## monoclinic Mg<sub>4</sub>MnNi<sub>7</sub> (space group P2/m), far pair
MS1 results
remark: doubtful: it includes the strain energy of another functional's geometry
pair interaction energy E<sub>int</sub> (negative values indicate attraction): -0.001 eV

## trigonal Cd<sub>5</sub>InHg<sub>2</sub>Zn<sub>4</sub>S<sub>12</sub> (space group P3m1), far pair
SevenNet-l3i5+D3(BJ) (machine-learned potential) results
remark: doubtful: the cells may differ in a second way, such as a distortion that only some of them made, so their differences needn't come from the stated change
pair interaction energy E<sub>int</sub> (negative values indicate attraction): 0.203 eV

## orthorhombic K<sub>8</sub>BC<sub>7</sub> (space group C222), close pair
HSE12 results
remark: doubtful: it includes the strain energy of another functional's geometry
pair interaction energy E<sub>int</sub> (negative values indicate attraction): -1.132 eV

## triclinic AlZn<sub>7</sub>S<sub>5</sub>Te<sub>3</sub> (space group P1), close pair
HSE06 results
remark: doubtful: it includes the strain energy of another functional's geometry
pair interaction energy E<sub>int</sub> (negative values indicate attraction): -1.077 eV

## monoclinic Mg<sub>6</sub>Cd<sub>15</sub>Sb<sub>2</sub>Te<sub>19</sub> (space group Cm), close pair
LDA results
remark: doubtful: it includes the strain energy of another functional's geometry
pair interaction energy E<sub>int</sub> (negative values indicate attraction): -0.548 eV

## monoclinic Mg<sub>7</sub>AuC<sub>12</sub> (space group Cm), far pair
HSE06 results
remark: doubtful: it includes the strain energy of another functional's geometry
pair interaction energy E<sub>int</sub> (negative values indicate attraction): -1.014 eV

## triclinic Hg<sub>2</sub>B<sub>23</sub>P<sub>10</sub>As<sub>10</sub>Sb<sub>5</sub> (space group P1), close pair
HSE06 results
remark: doubtful: it includes the strain energy of another functional's geometry
pair interaction energy E<sub>int</sub> (negative values indicate attraction): -2.107 eV

## Ag4Cd2Sn2Te7Se (space group Cm), middle pair
revPBE0 results
remark: doubtful: it includes the strain energy of another functional's geometry
pair interaction energy E<sub>int</sub> (negative values indicate attraction): -0.004 eV

## triclinic Ca<sub>4</sub>Ta<sub>4</sub>SO<sub>13</sub> (space group P1), close pair
r²SCAN results
remark: doubtful: the cell isn't fully relaxed
pair interaction energy E<sub>int</sub> (negative values indicate attraction): -0.540 eV

## HfMo11Ge4 (space group Immm), close pair
r²SCAN results
remark: doubtful
pair interaction energy E<sub>int</sub> (negative values indicate attraction): 0.413 eV

## triclinic GaPb<sub>5</sub>STe<sub>5</sub> (space group P1), far pair
vdW-DF2 results
remark: doubtful: it includes the strain energy of another functional's geometry
pair interaction energy E<sub>int</sub> (negative values indicate attraction): -0.676 eV

## Sn3Ge6Si14P (space group P1), far pair
vdW-DF-cx results
remark: doubtful: it includes the strain energy of another functional's geometry
pair interaction energy E<sub>int</sub> (negative values indicate attraction): 0.592 eV

## triclinic YFe<sub>4</sub>P<sub>10</sub>Se<sub>2</sub> (space group P1), far pair
PET-OMAD-S (machine-learned potential) results
pair interaction energy E<sub>int</sub> (negative values indicate attraction): 0.133 eV

## Sr2Cd11C13N26 (space group P-1), far pair
optPBE-vdW results
remark: doubtful: it includes the strain energy of another functional's geometry
pair interaction energy E<sub>int</sub> (negative values indicate attraction): -0.039 eV

## triclinic Ta<sub>3</sub>Re<sub>3</sub>S<sub>11</sub>Cl (space group P1), close pair
PET-OMat-S (machine-learned potential) results
remark: doubtful: it includes the strain energy of another functional's geometry
pair interaction energy E<sub>int</sub> (negative values indicate attraction): 0.471 eV

## monoclinic YMg<sub>7</sub>C<sub>8</sub>N<sub>16</sub> (space group C2/m), middle pair
LDA results
remark: doubtful: it includes the strain energy of another functional's geometry
pair interaction energy E<sub>int</sub> (negative values indicate attraction): -1.558 eV

## monoclinic Mo<sub>3</sub>ScCo<sub>8</sub> (space group C2), far pair
r²SCAN results
remark: doubtful: the cells may be in different spin or electronic states, so their differences needn't come from the stated change
pair interaction energy E<sub>int</sub> (negative values indicate attraction): -2.476 eV

## orthorhombic Y<sub>2</sub>Pd<sub>6</sub>PS<sub>7</sub> (space group I222), middle pair
optB88-vdW results
remark: doubtful: it includes the strain energy of another functional's geometry
pair interaction energy E<sub>int</sub> (negative values indicate attraction): 0.084 eV

## trigonal Ti<sub>4</sub>TaW<sub>13</sub> (space group P3m1), close pair
r²SCAN results
remark: doubtful: the reference from which the result counts may be unsound
pair interaction energy E<sub>int</sub> (negative values indicate attraction): 0.184 eV

## triclinic In<sub>7</sub>HgP<sub>4</sub>As<sub>4</sub> (space group P1), far pair
MACE-MPA-0+D3(BJ) (machine-learned potential) results
remark: doubtful: the cell, or its vacuum, may be too small for this result
pair interaction energy E<sub>int</sub> (negative values indicate attraction): 0.183 eV

## Na2H6N4C4O5F (space group Cm), middle pair
GGA-PBEsol results
remark: doubtful: the reference from which the result counts may be unsound
pair interaction energy E<sub>int</sub> (negative values indicate attraction): -0.754 eV

## monoclinic Ti<sub>3</sub>Sn<sub>12</sub>S<sub>15</sub>P<sub>2</sub>Se<sub>13</sub> (space group Cm), close pair
SevenNet-l3i5+D3(BJ) (machine-learned potential) results
pair interaction energy E<sub>int</sub> (negative values indicate attraction): 0.127 eV

## triclinic Zn<sub>10</sub>S<sub>2</sub>TeSe<sub>7</sub> (space group P1), far pair
Stillinger-Weber (force field) results
remark: doubtful: the cell, or its vacuum, may be too small for this result
pair interaction energy E<sub>int</sub> (negative values indicate attraction): -0.034 eV

## monoclinic Ru<sub>4</sub>SeCl<sub>9</sub>Br<sub>2</sub> (space group Cm), close pair
rVV10 results
remark: doubtful: the reference from which the result counts may be unsound
pair interaction energy E<sub>int</sub> (negative values indicate attraction): 0.029 eV

## triclinic Pd<sub>8</sub>ON<sub>15</sub> (space group P1), far pair
GGA-PBEsol results
remark: doubtful
pair interaction energy E<sub>int</sub> (negative values indicate attraction): -0.015 eV

## In7GeN6As2 (space group P1), close pair
HSE03 results
remark: doubtful: it includes the strain energy of another functional's geometry
pair interaction energy E<sub>int</sub> (negative values indicate attraction): -0.209 eV

## NaZn7O8 (space group P-4m2), far pair
GGA-PBEsol results
remark: doubtful
pair interaction energy E<sub>int</sub> (negative values indicate attraction): 0.203 eV

## Mg4Cd4S2AsTe5 (space group C2), far pair
HSE06 results
remark: doubtful: it includes the strain energy of another functional's geometry
pair interaction energy E<sub>int</sub> (negative values indicate attraction): -0.048 eV

## trigonal Ta<sub>5</sub>MoMn<sub>2</sub>Ga<sub>4</sub>C<sub>4</sub> (space group P3m1), middle pair
GGA-PBEsol results
remark: doubtful: the reference from which the result counts may be unsound
pair interaction energy E<sub>int</sub> (negative values indicate attraction): -0.009 eV

## Ti8FeCo7 (space group Fd-3m), far pair
EAM (force field) results
pair interaction energy E<sub>int</sub> (negative values indicate attraction): 0.001 eV

## triclinic WSi<sub>5</sub>C<sub>5</sub>N (space group P1), far pair
r2SCAN-L results
remark: doubtful: it includes the strain energy of another functional's geometry
pair interaction energy E<sub>int</sub> (negative values indicate attraction): -0.088 eV

## monoclinic TiIn<sub>7</sub>As<sub>5</sub>Sb<sub>3</sub> (space group Cm), middle pair
HSE06 results
remark: doubtful: it includes the strain energy of another functional's geometry
pair interaction energy E<sub>int</sub> (negative values indicate attraction): 0.146 eV